DFT results

RPBE//rev-vdW-DF2 gives dissociation of adsorbed Al(C2H5) into Al* and C2H5* on Al/Ir-terminated IrAl(110) (remark: this method puts whole depositions too far uphill) an energy change of the surface reaction, each species adsorbed on its own of 1.09 eV.
LAK on r2SCAN geometries predicts that an H atom (neighbours Zn at 1.76 Å (which has 4 O); nearest O at 2.40 and 2.43 Å) with the most spin in its sphere at interstitial H (charge 0; as H on metal; nearest metals Zn at 1.8 Å, Zn at 2.4 Å, Ga at 2.4 Å, In at 2.5 Å and In at 2.9 Å) in amorphous InGaZnO4 (remark: a learned potential made the glass; this form is never the stable one in HSE06) has a s contribution to the local spin moment in the PAW sphere of 0.237 electrons.
harmonic transition-state theory on r2SCAN+rVV10//rev-vdW-DF2 gives the reaction COH* → CO* + H* on Rh(111) (remark: the same calculation in rev-vdW-DF2 missed its lab check on barriers; the slab's lower magnetic state isn't used) a log10(k_1/s⁻¹), forward step, T = 200 °C of 3.1, a log10(k_1/s⁻¹), forward step, T = 300 °C of 4.8, a log10(k_1/s⁻¹), forward step, T = 400 °C of 6.0 and a base-10 logarithm of the per-site reverse rate constant in s⁻¹ at 300 °C and unit coverages of -2.7.
B2GP-PLYP-D3(BJ)//ωB97X-D3(BJ) predicts that the gas-phase ion-pair formation e⁻ + Mo(allyl)(CO) → Mo(CO)⁺ + allyl⁻ + e⁻ (remark: not checked against measurements; a ground state's spin is unsure; spin-contaminated) has a thermochemical threshold at 0 K of 9.11 eV.
r2SCAN+rVV10 gives a slab model of the orthorhombic Pca21 HfO2 (011) surface (free-standing, 8 cation layers) (polarization along c, NH3 adsorbed on both sides, 3 per side per 37 Å² surface cell) (remark: not checked against measurements; some molecules are loosely bound and turn easily; sensitive to the arrangement of H; the k-mesh can miss a band edge) an EA (bulk band edge, positive polar face) of -0.32 eV and an electron affinity (EA) based on the bulk conduction band edge, on the face with negative polarisation charge of 0.86 eV.
harmonic transition-state theory on optB88-vdW//rev-vdW-DF2 gives the reaction Ru(C6H6)(tmm)* → Ru(CH2C(CH)CH2)(C6H6)* + H* on Ru(0001) precovered with 12.6 O per nm² (1.59 nm² cell, tmm: trimethylenemethane) (remark: the same calculation in rev-vdW-DF2 missed its lab check on clean surfaces' barriers; the barrier may be too low, as DFT didn't follow the whole path; any barrier to entering the layer is left out) a log10 of the reactive uptake coefficient at 300 °C, excluding site blocking by the layer of -4.4.
LAK on r2SCAN geometries gives crystalline germanium (Fd-3m) with 6.8×10²⁰ cm⁻³ of tellurium impurities occupying 1.56% of the lattice sites (neutral dopants in a periodic supercell, undoped r2SCAN lattice parameters, without SOC, CBM taken at L) (remark: the same calculation in HSE06 missed its lab check) a computed band gap change of the undoped host at the same electron concentration in a jellium background of -0.013 eV.
r2SCAN+rVV10 gives the reaction Ru(tmm)(CO)3 → Ru(tmm)(CO)2* + CO (Ru(tmm)(CO)3 = tricarbonyl(trimethylenemethane)ruthenium) at a full inhibitor layer of benzotriazole (bound by benzotriazole + NH2* → C6H4N3* + NH3; 3.4 per nm²), less one molecule per cell, on amorphous Si3N4 with 4.3 NH2 and 4.3 NH per 100 Å² of surface (slab cell with a surface area of 1.16 nm²) (remark: an unconfirmed saddle; one patch of a glass that a learned potential made; the slab has a lower form) a d_TS(Ru–N), reacting atoms of 3.00 Å and a d_TS(Ru–C), reacting atoms of 2.90 Å.
r2SCAN on HSE06 geometries predicts that the oxygen–arsenic complex (O_i–As_Si) in low quartz (SiO2) (charge 0, spin 1/2, about C1 symmetry, nucleus: O with 1 As at 1.72 Å, part of the defect and with the most spin) (remark: in a test radical the isotropic part was over 25% off the all-electron value) has a ¹⁷O isotropic hyperfine coupling constant of -80.6 MHz and a ¹⁷O anisotropic hfi parameter (A∥ − a)/2 of -125 MHz.
r2SCAN+rVV10 predicts that the (11-20)-plane 180° domain wall of wz-Al0.583Mg0.208Ti0.208N ((11-20) armchair IDB, one 240-site random-alloy cell) has an average length of the bonds formed by Al within a ferroelectric domain of 1.903 Å, an average length of the bonds formed by Mg within a ferroelectric domain of 2.055 Å, an average length of the bonds formed by Ti within a ferroelectric domain of 1.928 Å, a mean bond length of Al at the wall of 1.898 Å, a mean bond length of Mg at the wall of 2.061 Å and a mean bond length of Ti at the wall of 1.926 Å.
PBE0-D3(BJ) predicts that the gas-phase reaction [Al(OSiMe3)3]2 → 2 Al(OSiMe3)3 (remark: not checked against measurements) has a dissociation enthalpy (T = 298 K) of 307.6 kJ/mol and an entropy of reaction at 298 K and 1 bar of 246 J/(mol K).
PBEsol predicts that monoclinic P21/c HfO2 with 3.12% cation-site Ca doping and 1.56% of O sites vacant for charge compensation (in-plane lattice fixed to the polar phase's (111) plane at +3% biaxial strain, most stable orientation of this phase, one Hf31CaO63 special quasirandom structure) (remark: not checked against measurements) has an energy relative to the polar orthorhombic Pca2_1 film of -52.8 meV per formula unit.
LDA gives polar orthorhombic (Pca21) HfO2 with La on 6.25% of the cation sites, Si on 3.12% of the cation sites and compensating vacancies on 1.56% of the O sites (stress-free, one quasi-random Hf29La2SiO63 cell, single domain, axis 1 the long one and 3 along the polarization as counted from fluorite) (remark: not checked against measurements; a more distorted form of the stress-free polar phase is lower) a piezoelectric strain coefficient d33 of -2.6 pm/V, a piezoelectric strain coefficient d31 of -0.3 pm/V, a piezoelectric strain coefficient d32 of -1.8 pm/V, a piezoelectric strain coefficient d15 of 0.4 pm/V, a piezoelectric strain coefficient d24 of 10.4 pm/V and a piezoelectric strain coefficient d33,f of a laterally clamped film, along c of -3.41 pm/V.
TASK on r2SCAN geometries gives the F-43m InP host with silicon incorporated at 3.7% of the phosphorus lattice positions (7.3×10²⁰ cm⁻³) (periodic dopant array, charge state q = 0, cell fixed to the undoped r2SCAN+rVV10 lattice, no SOC) (remark: not checked against measurements) a valence band maximum relative to the Fermi level in the undoped crystal with the same hole density and a uniform neutralising background of 0.204 eV.
scalar-relativistic Hartree-Fock predicts that the isolated neutral O–Lu diatomic system (lowest state found, E(AB) − E(A) − E(B)) (remark: not checked against measurements) has an energy relative to the separated atoms at R = 1.1 Å of 26.32 eV, an energy relative to the separated atoms at R = 1.2 Å of 14.25 eV, an energy relative to the separated atoms at R = 1.3 Å of 6.639 eV, an energy relative to the separated atoms at R = 1.4 Å of 1.786 eV and an energy relative to the separated atoms at R = 1.5 Å of -1.211 eV.
PBE0-D3(BJ)//ωB97X-D3(BJ) predicts that the gas-phase bond fission of SiHBrI yielding SiHI + Br (remark: not checked against measurements) has a BDE(0 K) of 2.84 eV.